Simulation summary

| compound | space group | system | functional | average outward movement of the atoms coordinating the defect site [Å] | largest atomic shift in the host crystal [Å] |
|---|---|---|---|---|---|
| hcp aluminium | P63/mmc | neutral V(Al) defect, 72-atom supercell | PBEsol | -0.038 | 0.042 |